a near-interface N dangling bond back-bonded to two Si and one Al for Si3N4 on polar Al0.25Ga0.75N faces (1.2 Å into the amorphous Si3N4 from interface 1, the metal face, (0001), of Al0.25Ga0.75N against Si3N4, total charge 0, reaction: N• + H2 → N-H + H) was studied in HISS (remark: one path at one site in one model; the released atom ends up bonded, not free; an end point may not be fully relaxed; the start is hardly a minimum; more than one step, with one saddle converged; no saddle lies above both ends; not checked against measurements), where its forward barrier equals 0.00 eV. The band of the antisymmetric Al-O stretch of O bonded to three Al and Hf (mixed with the skeletal bend at Al bonded to six O; one mode per cell) at the reacting site after the step HfCl4 → HfCl3* + Cl* on clean α-Al2O3(0001) surface (1.4 nm² surface cell) was studied in r2SCAN+rVV10 (remark: not checked against measurements; the product may have lower forms), where its infrared intensity (per cell, field normal to the surface) equals 40 km/mol.